Computed values

Crystal & Symmetry & System & Method & Remark & Formation energy with Fermi level in mid gap [eV] \\
\hline
NaSmSe2 & R-3m & interstitial Se, in the growth that favours it most & r²SCAN+rVV10 with HSE06 band edges & further charges may be stable & 1.65 \\